DFT results

Formula & Space group & System & Method & Electron affinity [eV] \\
\hline
Hf$_2$Ba$_3$O$_7$ & No. 139 & (001) surface plane, O termination above Ba, from the bulk band edges & r2SCAN & -0.20 \\
NiBa$_2$F$_6$ & No. 139 & (001) surface plane, F termination above Ba, from the bulk band edges & HSE06 & 1.15 \\
Cd$_4$Te$_3$Se & No. 160 & (11$\bar{2}$0) surface plane, Cd$_4$Te$_3$Se termination above Cd$_4$Te$_3$Se, from the bulk band edges & HSE06 & 4.52 \\
Mo2SeS3 & P-6m2 & (0001) surface, ending in S over Mo, S, S, Mo, S and S, from the bulk band edges & HSE06 & 4.42 \\
Ca$_5$SrO$_6$ & No. 12 & (10$\bar{1}$) surface plane, Ca5SrO6 termination above Ca5SrO6, from the bulk band edges & HSE06 & -0.32 \\
SrLiP & No. 194 & (0001) surface plane, a half layer of LiP termination above Sr, from the bulk band edges & HSE06 & 2.22 \\
CeNbO4 & C2/c & (11-1) surface, ending in O over Ce, from the bulk band edges & r2SCAN+U & 1.49 \\
CaZrO$_3$ (calcium zirconate) & No. 167 & (10$\bar{1}$1) surface plane, O termination above Zr, from the bulk band edges & r2SCAN & 2.44 \\